- amorphous InZnO_x (In/Zn = 1/5), O atom (bonded to 3 In and 1 Zn; 3.18 Å from the defect) at an O vacancy (charge +2; the missing O was bonded to 1 In and 3 Zn; nearest metals Zn at 2.0 Å, Zn at 2.2 Å, Zn at 2.5 Å, In at 2.6 Å and In at 3.3 Å): r2SCAN (remark: such values missed their lab check; a learned potential made the glass) ¹⁷O C_Q 3.12 MHz, quadrupole asymmetry parameter η 0.59
- Si(111), with one OH on each top Si atom, ordered monolayer of the aminosilane C8H21NSi (O-H* + R-SiMe2(NMe2) → O-SiMe2R* + HNMe2, R = butyl), 2.23 molecules per nm², 2 per cell: optB88-vdW on rev-vdW-DF2 geometries (remark: this kind of calculation missed its lab check; such changes were mostly too negative) work function change upon coating (vacuum level shift, no band bending) -0.15 eV
- bulk LaF3 (P-3c1), etch reaction LaF3(s) + 2 Hdmae(g) → LaF(dmae)2(g) + 2 HF(g) (dmae = 2-dimethylaminoethoxide): HSE06-D3(BJ)//r2SCAN+rVV10 (remark: only r2SCAN+rVV10 has a lab check's verdict) net reaction energy per atom removed 4.62 eV
- m-hafnium dioxide, Nb_Hf-Si_Hf associate, charge -1, spin 1, about C1 symmetry, nucleus: Nb with 7 O at 2.10 to 2.31 Å, part of the defect and with the most spin: r2SCAN on HSE06 geometries integrated spin magnetization in the atom's Voronoi volume 1.416 electrons
- aluminum nitride, Ta_Al defect, charge +1, spin 1/2, about Cs symmetry, nucleus: N with 3 Al at 1.91 Å and 1 Ta at 2.08 Å, 2.08 Å from the atom with the most spin: HSE06 p-orbital spin population in the atom's PAW sphere 0.010 electrons
- 4H-SiC (P63mc), interstitial C next to interstitial O, 4H polytype, charge -1, Cs symmetry: r2SCAN C–C bond length at the defect 1.406 angstrom, O–C bond length at the defect 1.429 angstrom, total spin moment m_spin 1 μ_B
- cubic indium(III) phosphide (F4̄3m, #216), Cd_In at the In core of the 90° Shockley partial dislocation, Burgers vector 1/6⟨112⟩, line along ⟨110⟩, glide plane (111), core structure: glide set, with the double-period reconstruction, one defect per 16.7 Å of line: HSE06 on r2SCAN geometries (remark: not checked against measurements; includes the potential of a charged line, which depends on the cell) core-site defect level (+1/-1) above bulk Ev 1.21 eV
- alpha-quartz silicon dioxide, Al_Si-Liᵢ associate, in its lowest form at each charge: DD-r2SCAN (remark: not checked against measurements) V_rel (q = 0) 15.2 Å³, slope of the defect formation energy versus biaxial strain in the (001) plane (tensile positive) for charge state 0 -78 meV/%, strain derivative of the defect formation energy for uniaxial stress along [100] (tensile strain positive), charge state 0, minimum over defect orientations -44 meV/%, dE_f/dε for uniaxial stress ∥ [100] (ε > 0 in tension, q = 0, max. over orientations) -12 meV/%
- a (111) superlattice of perovskite BaTiO3 and BaSnO3, 2 and 2 cation planes in turn, stress-free, space group R-3m, pseudocubic axes a ≤ b ≤ c, single domain at 0 K and fixed strain: r2SCAN+rVV10 with PBEsol's Born charges and ε∞ (remark: this method missed its lab check; its symmetry isn't settled) lowest principal static k-value 39.1, median eigenvalue of the static permittivity tensor εs 4280, maximum static dielectric eigenvalue ε_max 4280
- Mg-decorated Σ13 [1̄11](431) symmetrical tilt boundary in fcc copper, 1.02 solute atoms per nm²: r2SCAN (remark: this method missed its lab check) lowest segregation energy E_seg,min with respect to the most stable solute site in bulk Cu (negative if bound) -0.76 eV
- amorphous multicomponent oxide with In, Ga and Zn cations in a mole ratio of 2:3:1, O atom (bonded to 2 In and 1 Ga; 3.28 Å from the defect) at an O vacancy (charge 0; the missing O was bonded to 2 In and 2 Ga; nearest metals Ga at 1.7 Å, In at 1.9 Å, Ga at 2.6 Å, In at 2.7 Å and Ga at 3.6 Å): LAK on r2SCAN geometries (remark: such values missed their lab check; a learned potential made the glass) ¹⁷O C_Q 5.00 MHz
- a 5-atom Nb cluster on bare GaN(10-10), lowest form found, unreacted with the surface: r2SCAN+rVV10 (remark: this method missed its lab check; the intact adatom is only metastable; a larger cell may hold a lower, longer shape) Eb = [n E_adatom/slab − E_cluster/slab − (n − 1) E_slab]/n 0.55 eV, E_detach (one atom to an isolated adatom) 0.79 eV
- rutile TiO₂ supercell (12 formula units) with 4 Zn and 8 Sb substituting for Ti atoms, lowest arrangement found, stress-free, space group P42/mnm, the ideal rutile cell's axes a ≤ b, single domain at 0 K and fixed strain: LDA (remark: the same calculation in r2SCAN+rVV10 missed its lab check; undoped rutile TiO2 comes out much too soft) effective k value along b over ±1 MV/cm 13.6, induced polarization ΔP along b at E = 1 MV/cm 1.11 μC/cm², b-axis energy storage density (ESD) at 1 MV/cm 0.56 J/cm³
- cubic metallic rhodium (Fm3̄m, #225), under a constant hydrostatic pressure of 4 GPa, in tension along [111], other stresses relaxed, stress and strain counted from the hydrostatic state: r2SCAN (remark: run without spin, though a magnetic state lies lower at the highest stress; past the first instability in r2SCAN) lateral strain in the [11̄0] direction at 25% elongation -3.3 %, lateral strain in the [11̄0] direction at 27.5% elongation -3.6 %
- SiH₃Cl* → SiH₃* + Cl* on the Ni-terminated (100) surface of δ-Ni₂Si (b < a < c setting) with 2.9 PF₃/nm² preadsorbed, 1.05 nm² cell: harmonic transition-state theory on r2SCAN+rVV10//rev-vdW-DF2 (remark: the same calculation in rev-vdW-DF2 missed its lab check on clean surfaces' barriers; an adsorbed state may be short-lived; it may split as it lands; the barrier may be too high, as the path starts above the reactants' lowest state; the layer rearranges into a higher form than its reference, and a lower one may exist) lg(k_fwd/s⁻¹) at 200 °C 5.5, lg(k_fwd/s⁻¹) at 300 °C 6.8, lg(k_fwd/s⁻¹) at 400 °C 7.7
- amorphous InGaZnO₄ with 6.9 OH/nm², band of the antisymmetric Mo-O stretch of O bonded to Mo (one mode per cell) at the reacting site before the step O-H* + O-MoO2Cl* → (O)2MoO2* + HCl (earlier: MoO2Cl2 binds at O-H and loses Cl as HCl), 1.2 nm² cell: PBEsol (remark: not checked against measurements; one small patch, and a learned potential made the glass) IR intensity per cell with the field normal to the surface 23 km/mol
- rutile germanium oxide, Sb_Ge-Vac_Ge associate, charge -2, spin 1/2, about C1 symmetry, nucleus: Ge with 6 O at 1.87 to 1.94 Å, 3.27 Å from the atom with the most spin: DD-PBE0 on HSE06 geometries germanium-73 quadrupole coupling constant (QCC) 17.8 MHz, integrated spin magnetization in the atom's Voronoi volume -0.001 electrons
- amorphous-phase Al₂O₃ with a clean, unfunctionalized surface, etch step Cl2(g) → Cl (on 1 Al) + Cl (on 1 O), with the surface's Al-O formed (Cl2 breaking its Cl-Cl bond), 1.11 nm² cell: r2SCAN+rVV10 (remark: one patch of a glass that a learned potential made) calculated gap between the highest occupied and lowest unoccupied levels of the thin slab before reaction, including surface states 4.30 eV, calculated electronic gap of the thin slab model at the TS geometry, counting surface states 1.57 eV, calculated bandgap of the thin slab with surface states in the adsorbed-product configuration 1.82 eV
- monoclinic zirconium oxide, Nb_Zr-Si_Zr associate, charge +1, atom: Nb with 7 O at 1.93 to 2.26 Å, part of the defect: HSE06 ΔSCF on r2SCAN geometries (remark: such values missed their lab check, which had only other elements) ΔEB(Nb 3d) relative to Nb_Zr (q = +1) -0.38 eV
- amorphous multicomponent oxide with In, Ga and Zn cations in a mole ratio of 1:4:1, O atom (bonded to 3 Ga; 3.19 Å from the defect) at an O vacancy holding two H (charge 0; as two H on metals; the missing O was bonded to 3 Ga and 1 Zn; nearest metals Ga at 1.7 Å, Ga at 2.0 Å, Ga at 2.4 Å, Zn at 2.7 Å and Ga at 3.5 Å): r2SCAN (remark: not checked against measurements; a learned potential made the glass; with the core hole its sign may differ) O 1s binding energy shift in the initial-state approximation, relative to the O mean in the pristine film 0.28 eV, initial-state O 1s core-level shift (CLS) from the same atom's binding energy in the pristine structure 0.06 eV
- aqueous cleavage of the Si-O bond of Si(OH)2-O in the ring Si(OH)2O(Si(OH)2O) (a cluster model of strained SiO2) by H3PO4, 3 further explicit waters, etchant at 1 mol/L, associative path: B3LYP-D4/C-PCM (remark: this method missed its lab check) Gibbs free energy rise ΔG (25 °C, between the two barrier-defining points of ωB97M-V) 3.0 kJ mol⁻¹
- orthorhombic (Pca2_1) ZrO₂(001) ferroelectric capacitor with Ti-terminated TiN(111) electrodes at zero bias, 8 cation planes thick, rock-salt TiN strained to fit the film, abrupt single-domain model, polarization counted from cubic fluorite: TASK on r2SCAN+rVV10 geometries (remark: the same calculation in HSE06 missed its lab check; a band edge is near the Fermi level in r2SCAN+rVV10, so carriers may spill into the film; electrons in the film probably pin an interface's barrier) n-type Schottky barrier with polarisation pointing towards the interface 0.19 eV
- NiCl₂* → NiCl* + Cl* on Ni-precovered Ni/Si-terminated NiSi(111) (7.8 Ni/nm²), 1.16 nm² cell: rev-vdW-DF2 (remark: this method missed its lab check on clean surfaces' barriers; the barrier may be too high, as the path starts above the reactants' lowest state; the saddle has no imaginary mode on a rigid slab) Ea,rev (from separately adsorbed products) 0.49 eV, transition-state energy relative to the gas-phase reactant -4.21 eV
- the reaction Al(CH2CHCH2)(N(CH3)2)* → Al(N(CH3)2)* + CH2CHCH2* on Al-terminated NiAl(100): harmonic transition-state theory on rev-vdW-DF2 (remark: this method missed its lab check on barriers) lg(k_fwd/s⁻¹) at 200 °C 4.8, lg(k_fwd/s⁻¹) at 300 °C 6.2, lg(k_fwd/s⁻¹) at 400 °C 7.2, log10(k_rev/s⁻¹) at 300 °C, per site at unit coverages 2.4